Ni$_{4}$TiSc (space group F$\bar{4}$3m) by PET-OMat-S (machine-learned potential) => v$_{L}$ (polycrystal) 6.009 km s⁻¹, transverse sound velocity v$_{t}$ of the polycrystalline aggregate 3.132 km s⁻¹, θ$_{D}$ from the mean sound velocity 443.2 K
L12 Co$_{3}$Ta, +1.5% equibiaxial strain in (001), other strain components zero by DFT (PBEsol) => lowest optical-branch frequency at the BZ center (negative for an imaginary mode) 161.8 cm^-1
CSi$_{3}$ (space group P$\bar{6}$m2), +2.25% equibiaxial strain in (0001), other strain components zero by rSCAN => electronic density of states near the Fermi level (within about 0.2 eV) 0.109 states/eV per atom
Ag$_{4}$Au$_{3}$ (space group Immm), uniaxially strained by +2.4% along [010] by r2SCAN meta-GGA => electronic density of states near the Fermi level (within about 0.2 eV) 0.230 states/eV per atom, total energy per atom referenced to zero strain 1.819 meV/atom, longitudinal stress in uniaxial tension (+) or compression (−) 1.443 GPa
AgAt (space group F$\bar{4}$3m) by r2SCAN meta-GGA => volume per atom 38.7 Å^3/atom
AlScO$_{3}$ (space group Pm$\bar{3}$m) by r2SCAN meta-GGA => conduction-band effective mass 0.65 m_0
Zn$_{2}$MgTe$_{3}$ (space group Imm2) by DFT (PBEsol) => lowest optical-branch frequency at the BZ center (negative for an imaginary mode) 48.75 cm^-1, isotropic average of the lattice thermal conductivity tensor at 300 K 11.64 W m⁻¹ K⁻¹, directionally averaged lattice thermal conductivity at 300 K without isotope scattering 12.01 W m⁻¹ K⁻¹
RhMnCaP$_{2}$ (space group I$\bar{4}$m2), uniaxially strained by +1% along [100] by PBEsol+DMFT => largest screened d-shell local moment in the paramagnetic phase 0.425 Bohr magnetons, largest instantaneous d-shell magnetic moment 1.975 Bohr magnetons, quasi-particle mass in units of the bare band mass 1.356
ZnCd$_{3}$Se$_{4}$ (space group P3m1) by HISS => calculated E$_{g}$ (direct) 2.035 eV
Cd4Zn2Al (space group I4/mmm) by HSE06 hybrid DFT => electronic density of states near the Fermi level (within about 0.2 eV) 0.337 states/eV per atom
Rh$_{3}$AsP (space group I2$_{1}$2$_{1}$2$_{1}$), ε$_{biax}$ = +2.4% in the (100) plane by rev-vdW-DF2 => electronic density of states near the Fermi level (within about 0.2 eV) 0.520 states/eV per atom
Ti3WAl2 (space group P-3m1) by r2SCAN meta-GGA => volume per atom 15.9 Å^3/atom
Cu$_{2}$Si (space group Fm$\bar{3}$m), lattice fixed to that of Cu$_{2}$Ge by WC (remark: without LO-TO splitting) => highest phonon wavenumber at q = 0 (without LO–TO splitting) 289 cm^-1
NbW$_{4}$C$_{5}$ (space group Amm2) by PET-OMAD-S (machine-learned potential) => volume per atom 10.5 Å^3/atom
Ni$_{2}$PtFe$_{3}$ (space group Cmmm) by DFT-LDA => magnetic moment 1.55 μ_B/atom
BeCuAgSnTe4 (space group I-4) by MS1 => volume per atom 28.2 Å^3/atom
YSi2 (space group P6/mmm), +2.4% shear strain between [0001] and [1-100] by DFT (PBEsol) (remark: without LO-TO splitting) => highest phonon wavenumber at q = 0 (without LO–TO splitting) 417 cm^-1
NaGeP (space group P3m1) by PET-OMat-S+D3(BJ) (machine-learned potential) => incompressibility 41 GPa
Zn$_{4}$HgSSe$_{4}$ (space group R3m) by DFT (PBEsol) (remark: without LO-TO splitting) => highest phonon wavenumber at q = 0 (without LO–TO splitting) 313 cm^-1
CoFeRe (space group P3m1) by DFT (PBEsol) => formation energy per atom 0.17 eV atom⁻¹
Cu$_{2}$LaBaSb$_{2}$ (space group P$\bar{3}$m1) by DFT (PBEsol) (remark: without LO-TO splitting) => highest phonon wavenumber at q = 0 (without LO–TO splitting) 198 cm^-1
TiW$_{2}$SiC$_{4}$ (space group P3m1), ε$_{biax}$ = +1% in the (0001) plane by HISS => calculated E$_{g}$ 0.00 eV
Co$_{2}$IrLa (space group C2/m) by DFT (PBEsol) (remark: doubtful: it relaxed to a cell whose proportions differ from the given one's by over 8%) => lowest optical-branch frequency at the BZ center (negative for an imaginary mode) 64.08 cm^-1
AuV (space group P4/nmm), at a pressure of 4 GPa by MACE-MPA-0 (machine-learned potential) (remark: without LO-TO splitting) => highest phonon wavenumber at q = 0 (without LO–TO splitting) 180 cm^-1